Simulation summary

r2SCAN meta-GGA gives CsAgRuCl6 (P312) (remark: doubtful: the cells may be in different spin or electronic states, so their differences needn't come from the stated change) a maximum spin magnetic moment on a single atom of 1.207 μ_B.
DFT-LDA predicts that Fe₄VTa (F-43m) (remark: doubtful: the result may owe much to the strain of another method's geometry) has a maximum spin magnetic moment on a single atom of 1.170 μ_B.
HSE06 hybrid DFT gives Cr at the Si position (site 2 of 2) in Y₂Si₂O₇ (P2₁/m) (on 1 of 8 sublattice sites) (remark: doubtful: two programs disagree under PBEsol) a maximum spin magnetic moment on a single atom of 1.617 μ_B.
BEEF-vdW predicts that IrNi₂MgO₆ (R3) (remark: doubtful: the moment doesn't fit the electron count, so bands are partly filled on this k-mesh) has a maximum spin magnetic moment on a single atom of 1.117 μ_B.